DFT results

monoclinic HfO2 [P21/c], La on Hf's site next to Zr on Hf's site, charge 0, spin 1/2, about C1 symmetry, nucleus: Hf with 7 O at 2.02 to 2.46 Å, 2.04 Å from the atom with the most spin / HSE06 (remark: the isotropic part lacks core polarization) / smallest-magnitude principal value of the ¹⁷⁷Hf hyperfine tensor: -21.2 MHz / principal component of A(¹⁷⁷Hf) with the second-largest magnitude: -22.2 MHz / hafnium-177 hyperfine interaction tensor eigenvalue farthest from zero: -24.6 MHz